Simulation summary

CH2CO adsorbed on Ni/Si-terminated NiSi(010) (axes b < a < c) by r²SCAN+rVV10//rev-vdW-DF2 (remark: the same calculation in rev-vdW-DF2 missed its lab check) => energy of adsorption (negative = exothermic) -2.95 eV, E_f [CH4(g)/H2O(g)/H2(g) reference] 1.34 eV
bare β-Si3N4(0001), F atom (bonded to Si of the surface; F-surface Si 1.61 Å) of reacted MoF6 (split into F3Mo (on N) and 3 × F (on Si)), coverage 0.67 per nm² by HSE06 ΔSCF on r²SCAN+rVV10 geometries (remark: not checked against measurements; the surface is metastable, as it has a lower form; other products may be lower) => F 1s core-level shift (CLS) from the line of F bound to Mo in gas-phase MoF6 -1.24 eV
reaction CH3CH(CH3)OH* → CH3C(CH3)OH* + H* on Ru(0001) precovered with 2.9 TMM per nm², 1.02 nm² cell, tmm: trimethylenemethane by RPBE//rev-vdW-DF2 => TS energy vs. gas-phase reactant 3.11 eV
pristine aluminum (111) substrate, Si atom (in Cl5Si2; bonded to 3 Cl and Si) of reacted Si2Cl6 (split into Cl5Si2 (on Al) and Cl (on Al)), adsorbed at an areal density of 0.91/nm² by r²SCAN on r²SCAN+rVV10 geometries (remark: other products may be lower) => ground-state q_Bader(Si) 2.05 e